First-principles data

When the reaction Si-H + HCl → Si-Cl + H2 of one molecule with one Si-H bond in hydrogenated amorphous silicon carbonitride (SiCN:H) with 39% H (modelled as Si36N22C28H54) (at one 1.49 Å bond picked as typical, with the attacked Si bonded to 1 H, 2 N and 1 C, and the leaving H to 1 Si) is calculated with r²SCAN+rVV10 (remark: the glass is a bond-switching model), the ZPVE contribution to the reactant-complex energy (w.r.t. the infinitely separated molecule and glass) is 0.06 eV, the change in zero-point energy from the isolated gas molecule and empty glass to the transition state is -0.02 eV and the ZPVE correction to the reaction energy (free molecule and guest-free glass as reactants, by-product released to the gas phase) is -0.10 eV.